Simulation summary

We ran r²SCAN+rVV10 on Hf0.5Zr0.5O2:Sc,H (Pbcn, Sc cation fraction 6.25%, H anion fraction 3.12%) (no applied stress, one SQS realization with cell contents Hf15Zr15Sc2O62H2) and found that its mean Sc charge state from Bader partitioning, positive for electron loss is 2.12 e, its mean Hf charge state from Bader partitioning, positive for electron loss is 2.73 e, its mean Zr charge state from Bader partitioning, positive for electron loss is 2.70 e, its mean O charge state from Bader partitioning, positive for electron loss is -1.36 e and its mean H charge state from Bader partitioning, positive for electron loss is -0.67 e.